{"formula": "GeSnO4", "sg": "Cmmm", "xc": "DFT-r2SCAN", "calculated band gap [eV]": 1.8}